DFT results

ordered Ga1.5Al0.5O3 (R-3, no. 148) | r²SCAN+rVV10, averaged at 300 K | average hole effective mass: 2.29 mₑ
Zn2VN3 (Cmc21, no. 36) | r²SCAN, harmonic | softest optical mode frequency at the Γ point (r2SCAN, negative for an unstable mode): 113 1/cm | ω_max(Γ) (r2SCAN, no LO-TO splitting): 835 1/cm | ω_min at cell-doubling q-points (r2SCAN, negative if imaginary): 87 1/cm | r2SCAN most negative phonon frequency (0 if no imaginary modes): 0 1/cm | maximum phonon frequency (r2SCAN): 872 1/cm | mode-averaged phonon frequency ω_avg from the r2SCAN meta-GGA: 386 1/cm
LaCu2Sb2 (Cmcm) | r²SCAN+rVV10 | theoretical density: 7.66 g/cc | decomposition energy (negative if stable): 54 meV atom⁻¹ | cohesive energy per atom: 4.24 eV per atom | N(EF): 0.25 per eV per atom
CdI2-type zirconium(IV) telluride, scheme: MBD-FI, parts: layers | HSE06+TS (on r²SCAN+D4's structures) | exfoliation energy from HSE06 with the Tkatchenko–Scheffler correction: 28.2 meV/Å^2
LiTaO2 (P63/mmc, no. 194) | DD-r²SCANH with spin-orbit coupling | calculated band gap: 2.64 eV
Sr7Os4O19 (C2/m), neutral O vacancy, O-rich | r2SCAN meta-GGA | formation energy: 2.40 eV
Zr3ZnN (Cmcm, no. 63), (001) facet | r2SCAN meta-GGA | specific surface energy: 1.97 J m⁻²
Sc4TiCo5 (P4/mmm) | r2SCAN meta-GGA | calculated band gap: 0.00 eV
GeAsTe3 (P21/m) | HSE06+D3 | net spin moment: 0.00 μB/atom
perovskite strontium tin oxide (Pnma, no. 62), (010) facet | r²SCAN+rVV10 | specific surface energy: 1.51 J m⁻²
WMo3Sb4O4F36 (P1) | r²SCAN+rVV10 | theoretical density: 4.17 g/cc | decomposition energy (negative if stable): 4 meV atom⁻¹ | cohesive energy per atom: 4.25 eV per atom
TeF4 (P212121), (100) surface | r²SCAN+rVV10 | specific surface energy: 0.31 J m⁻²
1T-TiSeS | r²SCAN+rVV10 | theoretical density: 4.25 g/cc | decomposition energy (negative if stable): -3 meV atom⁻¹ | cohesive energy per atom: 4.98 eV per atom | N(EF): 0.11 per eV per atom
beta-triboron silicide, (110) facet | r2SCAN meta-GGA | specific surface energy: 2.04 J m⁻²
As2TeSe2 (C2/m, no. 12) | r2SCAN meta-GGA | average volume per atom: 27.6 Å3/atom
Sc8ZrN6 (R-3, no. 148), (0001) facet | r2SCAN meta-GGA | WF: 4.52 eV